Compound & Space group & Case & Theory & Remark & IP [eV] \\
\hline
beryllium cadmium selenide BeCdSe$_{2}$ & I$\bar{4}$2d & (110) face, 8.0 Å slab & HSE & - & 6.50 \\
Ba2SiO4 & P21/m & (010) surface, 11.4 Å film & HLE16 & - & 6.49 \\
NaClF2 & R-3m & (10-10) surface, 8.6 Å film & DFT-LDA & - & 6.90 \\
praseodymium aluminum hydride PrAlH$_{6}$ & R$\bar{3}$m & (11$\bar{2}$0) face, 6.3 Å slab & HSE03 & - & 6.02 \\
yttrium niobium oxide YNbO$_{4}$ & P2/c & (010) face, 5.4 Å slab & DFT-LDA & - & 7.09 \\
PtS$_{2}$Cl$_{2}$ & C2/m & 2D form, N = 2 layers & HSE06+D3 & - & 7.40 \\
AgBSe$_{2}$ & - & Ge at the B position (Ge$_{B}$) in a sheet, sublattice concentration 1/8 & HSE & doubtful & 5.56 \\
ordered Sn$_{0.5}$Ge$_{0.25}$Si$_{0.25}$ (010) & Pm & 6.4 Å film with H-terminated surfaces & GGA-PBEsol & - & 4.98 \\